Calculations on Cl2CsNa (space group Cmcm) with PET-OMat-S (machine-learned potential) yield a bulk modulus K of 15 GPa. With optB88-vdW, we obtain for SrSnO2 (space group P4mm) (remark: doubtful: the cell is unstable against strain in DFT) a bulk modulus K of 41 GPa.